Computed values

formula; symmetry; system; functional; remark; result; lab value
Hf4NbMoN6; Amm2; -; PET-MAD-S 1.6 (machine-learned potential); -; E_form -1.61 eV/atom; -
rhombohedral graphite (C); R-3m; Li substituting for C, 1 in 64; vdW-DF-C09; doubtful: it includes the strain energy of another functional's geometry; substitution energy E_sub 6.91 eV; -
CdSe (cadmium selenide); R3m; neutral interstitial Li atom, 24-atom cell; DFT-r2SCAN; -; maximum host-atom displacement Δr_max 0.115 Å; -
Bi4Sb2Se3Te6; P3m1; -; HSE06+D3(BJ); -; "calculated maximum gap around the Fermi energy 0.676 eV; calculated E_gap (HOMO-LUMO) 0.676 eV"; -
RbK2I3(11-20) slab; P-3m1; 12.6 Å film; HSE03; -; electron affinity χ 1.67 eV; -
Zr3NbN4; R-3m; Ta substituting for Nb, 1 in 4; SG4; -; density of states N(E) averaged over approximately E_F ± 0.4 eV 0.359 states/eV per atom; -
zinc-blende AlP; F-43m; -; SOGGA11; doubtful; "average high-frequency dielectric constant 8.714; direction-averaged n(0) 2.952"; electronic permittivity 7.5 (sphalerite, derived from refractive index measurements), refractive index 2.97 (at the band-gap photon energy)
ScNi2Zn(110) slab; P4/mmm; 11.0 Å film; DFT-r2SCAN; -; γ_surf 1.35 J m⁻²; -
B3N2P(100) slab; I-4m2; 5.5 Å film; r²SCAN+D3(BJ)-ATM; -; electron affinity χ 4.18 eV; -
Sc5Bi(010) slab; Cmmm; 7.0 Å film; DFT-r2SCAN; -; calculated band gap 0.00 eV; -
Ba3SrCa2Pd3Ag3; C2; -; DFT-r2SCAN; -; "density of states N(E) averaged over approximately E_F ± 0.4 eV 0.474 states/eV per atom; arithmetic mean of the Voigt and Reuss shear moduli 15.40 GPa; aggregate Young's modulus Y (VRH) 40.12 GPa; alloy formation enthalpy from the Amm2 parent compounds BaSrPdAg and BaCaPdAg 1.047 meV atom⁻¹; Poisson's ratio (Voigt–Reuss–Hill average) 0.303; polycrystalline longitudinal sound velocity 3.097 km s⁻¹"; -
Cu2O3 (copper(III) oxide); Fdd2; -; DFT-PBEsol; -; θ_D from the mean sound velocity 444.1 K; -
BeCdSnSiP4; I-4; -; WC; -; calculated band gap 0.75 eV; -
MgTiAu4; -; (010) film, about 9 Å thick ({001} on the underlying tetragonal axes), with Ag for the outermost Au; DFT-r2SCAN; -; E_vac − E_F 4.43 eV; -
ZrTaC2; P3m1; neutral Zr-on-Ta antisite defect (site 1 of 3), 36-atom cell, from the pure elements; PET-MAD-S 1.6 (machine-learned potential); -; formation energy E_f -0.63 eV; -
BaMgSi(010) slab; Pnma; 7.1 Å film; DFT-PBEsol; -; "mean nearest-neighbour (NN) spacing 2.882 Å; z_max − z_min of the slab's atomic positions 5.016 Å; shortest interatomic distance 2.663 Å"; -